CuPtWO6 (copper platinum tungsten oxide) (space group Pc) was studied in DFT (r2SCAN), where its elastic constant (C44) equals 86.4 GPa, its elastic constant (C55) equals 84.8 GPa, its elastic constant (C66) equals 110 GPa, its elastic constant (C15) equals -5.2 GPa, its elastic constant (C25) equals -4.9 GPa and its elastic constant (C35) equals -12.3 GPa. TaV2C2 (tantalum vanadium carbide) (space group R-3m) was studied in DFT (r2SCAN), where its elastic constant (C11) equals 498 GPa, its elastic constant (C12) equals 114 GPa, its elastic constant (C13) equals 150 GPa, its elastic constant (C33) equals 448 GPa, its elastic constant (C44) equals 94.3 GPa and its elastic constant (C14) equals -21.6 GPa. Within DFT (r2SCAN), intermetallic Mg6IrCu5 (space group Cmmm) is found to have an elastic constant (C11) of 169 GPa, an elastic constant (C12) of 16.9 GPa, an elastic constant (C13) of 77.4 GPa, an elastic constant (C22) of 162 GPa, an elastic constant (C23) of 76.8 GPa and an elastic constant (C33) of 107 GPa. intermetallic Y4PtAl3 (space group Pmm2) was studied in DFT (r2SCAN), where its elastic constant (C11) equals 76.1 GPa, its elastic constant (C12) equals 56.3 GPa, its elastic constant (C13) equals 56.1 GPa, its elastic constant (C22) equals 122 GPa, its elastic constant (C23) equals 51.9 GPa and its elastic constant (C33) equals 127 GPa. Within DFT (r2SCAN), La3CuO6 (lanthanum copper oxide) (space group P2/m) is found to have an elastic constant (C44) of 30.3 GPa, an elastic constant (C55) of 75.4 GPa, an elastic constant (C66) of 47.0 GPa, an elastic constant (C15) of -5.8 GPa, an elastic constant (C25) of -7.9 GPa and an elastic constant (C35) of -26.1 GPa. Within DFT (r2SCAN), BaP4O11 (space group P21/c) is found to have an elastic constant (C44) of 17.6 GPa, an elastic constant (C55) of 13.2 GPa, an elastic constant (C66) of 16.9 GPa, an elastic constant (C15) of -5.0 GPa, an elastic constant (C25) of -6.1 GPa and an elastic constant (C35) of -9.9 GPa. Mg2HfS4 (magnesium hafnium sulfide) (space group P4122) was studied in DFT (r2SCAN), where its elastic constant (C11) equals 118 GPa, its elastic constant (C12) equals 38.9 GPa, its elastic constant (C13) equals 61.4 GPa, its elastic constant (C33) equals 93.1 GPa, its elastic constant (C44) equals 40.2 GPa and its elastic constant (C66) equals 17.6 GPa. intermetallic Ca8Ga2Sn (space group C2/m) was studied in DFT (r2SCAN), where its elastic constant (C11) equals 45.7 GPa, its elastic constant (C12) equals 14.6 GPa, its elastic constant (C13) equals 14.3 GPa, its elastic constant (C22) equals 59.5 GPa, its elastic constant (C23) equals 20.6 GPa and its elastic constant (C33) equals 51.6 GPa. Within DFT (r2SCAN), Sc6SeO12 (space group R-3) is found to have an elastic constant (C15) of 16.4 GPa. Cu2VGe (copper vanadium germanide) (space group P4/mmm) was studied in DFT (r2SCAN), where its elastic constant (C11) equals 203 GPa, its elastic constant (C12) equals 115 GPa, its elastic constant (C13) equals 94.2 GPa, its elastic constant (C33) equals 203 GPa, its elastic constant (C44) equals 82.3 GPa and its elastic constant (C66) equals 112 GPa. Within DFT (r2SCAN), Ba3InAlGe2 (barium indium aluminum germanide) (space group Imm2) is found to have an elastic constant (C11) of 83.4 GPa, an elastic constant (C12) of 14.9 GPa, an elastic constant (C13) of 18.0 GPa, an elastic constant (C22) of 61.9 GPa, an elastic constant (C23) of 22.1 GPa and an elastic constant (C33) of 64.4 GPa. Within DFT (r2SCAN), intermetallic Sr5InAl8 (space group R-3m) is found to have an elastic constant (C11) of 91.1 GPa, an elastic constant (C12) of 22.4 GPa, an elastic constant (C13) of 22.5 GPa, an elastic constant (C33) of 88.8 GPa, an elastic constant (C44) of 31.0 GPa and an elastic constant (C14) of 7.5 GPa.